Hf2TiCrN4 (I-4m2) by HSE03 -> near-Fermi-level density of states (DOS, window half-width ≈ 0.2 eV) 0.289 states/eV per atom, spin polarization P close to the Fermi level 16.37 %, maximum atom-resolved spin moment 2.980 μ_B
TbIrSi3 (I4mm) by HSE12 -> near-Fermi-level density of states (DOS, window half-width ≈ 0.2 eV) 0.200 states/eV per atom, spin polarization P close to the Fermi level 6.05 %, maximum atom-resolved spin moment 6.051 μ_B
La3CoGa3Ge2 (P-62m, No. 189), (10-10) face, slab thickness = 12.4 Å by PBEsol -> near-Fermi-level density of states (DOS, window half-width ≈ 0.2 eV) 0.553 states/eV per atom, maximum atom-resolved spin moment 0.000 μ_B
LaPb (I41/amd), (001) surface, 11.0 Å film by PBEsol -> near-Fermi-level density of states (DOS, window half-width ≈ 0.2 eV) 0.837 states/eV per atom
Sc3C (R-3m, No. 166), (11-20) face, slab thickness = 9.8 Å by HISS -> near-Fermi-level density of states (DOS, window half-width ≈ 0.2 eV) 0.573 states/eV per atom
MgYPd4Sn2 (R-3m, No. 166), (11-20) face, slab thickness = 6.9 Å by r2SCAN+D3(BJ)-ATM (remark: doubtful) -> near-Fermi-level density of states (DOS, window half-width ≈ 0.2 eV) 0.464 states/eV per atom
SrCoNiP2 (I-4m2), (100) surface, 5.7 Å film by HSEsol -> near-Fermi-level density of states (DOS, window half-width ≈ 0.2 eV) 0.178 states/eV per atom, spin polarization P close to the Fermi level -6.10 %, maximum atom-resolved spin moment 1.532 μ_B
Sr2AgAl (P21/m), (010) surface, 9.3 Å film by LDA -> near-Fermi-level density of states (DOS, window half-width ≈ 0.2 eV) 0.763 states/eV per atom
Ru2CoAl2 (I4/mmm), (101) surface, 9.0 Å film by PBEsol -> near-Fermi-level density of states (DOS, window half-width ≈ 0.2 eV) 1.075 states/eV per atom, spin polarization P close to the Fermi level -38.50 %, maximum atom-resolved spin moment 1.770 μ_B
Ta3Mo2Fe (P4/mmm, No. 123), (101) face, slab thickness = 9.0 Å by LDA -> near-Fermi-level density of states (DOS, window half-width ≈ 0.2 eV) 0.932 states/eV per atom, spin polarization P close to the Fermi level 4.10 %, maximum atom-resolved spin moment 0.705 μ_B
ZrCo2P2, (100)-cut slab, ~7 Å thick, indexed on the ordered crystal's axes, outermost Co replaced by Ni by r2SCAN -> near-Fermi-level density of states (DOS, window half-width ≈ 0.2 eV) 0.531 states/eV per atom
Hf5Ru4Ni (P4/mmm, No. 123) by mTASK -> near-Fermi-level density of states (DOS, window half-width ≈ 0.2 eV) 0.523 states/eV per atom
Ta3Cr (P4/mmm), (110) surface, 4.5 Å film by MS0 (remark: doubtful) -> near-Fermi-level density of states (DOS, window half-width ≈ 0.2 eV) 1.442 states/eV per atom
KCrOsO6 (P312, No. 149) by PBEsol (remark: not the ground state) -> near-Fermi-level density of states (DOS, window half-width ≈ 0.2 eV) 0.573 states/eV per atom, spin polarization P close to the Fermi level 11.50 %, maximum atom-resolved spin moment 1.356 μ_B
MgLa3Al2 (P4/mmm, No. 123), (110) face, slab thickness = 10.6 Å by mBEEF -> near-Fermi-level density of states (DOS, window half-width ≈ 0.2 eV) 0.827 states/eV per atom
TbNi2P2 (I4/mmm, No. 139) by PBEsol -> near-Fermi-level density of states (DOS, window half-width ≈ 0.2 eV) 1.843 states/eV per atom, spin polarization P close to the Fermi level -82.82 %, maximum atom-resolved spin moment 5.875 μ_B
SrMoNiP2 (I-4m2, No. 119), (100) face, slab thickness = 3.9 Å by PBEsol -> near-Fermi-level density of states (DOS, window half-width ≈ 0.2 eV) 0.491 states/eV per atom, spin polarization P close to the Fermi level -35.86 %
La3RuIn, (10-10) film, about 13 Å thick (on the ordered crystal's own axes), with Lu for the outermost La by r2SCAN -> near-Fermi-level density of states (DOS, window half-width ≈ 0.2 eV) 0.720 states/eV per atom
RhCu5 (Cmmm, No. 65) by HSE06 -> near-Fermi-level density of states (DOS, window half-width ≈ 0.2 eV) 0.280 states/eV per atom
Ti4SnC2Se (P-6m2) by HSE06 -> near-Fermi-level density of states (DOS, window half-width ≈ 0.2 eV) 0.349 states/eV per atom
TiPt5 (Cmmm, No. 65), (100) face, slab thickness = 7.7 Å by PBEsol -> near-Fermi-level density of states (DOS, window half-width ≈ 0.2 eV) 0.830 states/eV per atom
LaPt3Sb (I4mm, No. 107), (100) face, slab thickness = 8.3 Å by r2SCAN+D3(BJ) -> near-Fermi-level density of states (DOS, window half-width ≈ 0.2 eV) 0.589 states/eV per atom
LaIr2GaGe (P4/nmm, No. 129), (100) face, slab thickness = 6.3 Å by PBEsol -> near-Fermi-level density of states (DOS, window half-width ≈ 0.2 eV) 0.566 states/eV per atom
Ag3Sn (I4/mmm, No. 139), (100) face, slab thickness = 8.4 Å by r2SCAN (remark: doubtful: the k-mesh, or the interpolation on it, may be too coarse) -> near-Fermi-level density of states (DOS, window half-width ≈ 0.2 eV) 0.411 states/eV per atom
NbIr2Cu, (100)-cut slab, approximately 8 Å in thickness, {110}-oriented with respect to the parent tetragonal axes by r2SCAN -> near-Fermi-level density of states (DOS, window half-width ≈ 0.2 eV) 0.805 states/eV per atom
Nb5Se4 (I4/m, No. 87) by HSE03 -> near-Fermi-level density of states (DOS, window half-width ≈ 0.2 eV) 0.437 states/eV per atom
Co2PdNi (P-6m2, No. 187), (11-20) face, slab thickness = 3.8 Å by HSE06 -> near-Fermi-level density of states (DOS, window half-width ≈ 0.2 eV) 0.251 states/eV per atom, spin polarization P close to the Fermi level -3.97 %, maximum atom-resolved spin moment 2.353 μ_B
NbPd7 (I4/mmm), (100) surface, 7.8 Å film by r2SCAN -> near-Fermi-level density of states (DOS, window half-width ≈ 0.2 eV) 0.587 states/eV per atom
Ir2ZnAl (Fm-3m, No. 225), (110) face, slab thickness = 10.6 Å by WC (remark: doubtful) -> near-Fermi-level density of states (DOS, window half-width ≈ 0.2 eV) 0.519 states/eV per atom
NiBi3 (Pnma, No. 62), (010) face, slab thickness = 10.2 Å by PBEsol -> near-Fermi-level density of states (DOS, window half-width ≈ 0.2 eV) 0.375 states/eV per atom
Cu3Si (P63/mmc), (0001) surface, 10.2 Å film by LDA -> near-Fermi-level density of states (DOS, window half-width ≈ 0.2 eV) 0.370 states/eV per atom
Pd2Ga2Al, (10-10) film, about 11 Å thick (on the ordered crystal's own axes), with Sn for the outermost Ga by HSEsol -> near-Fermi-level density of states (DOS, window half-width ≈ 0.2 eV) 0.340 states/eV per atom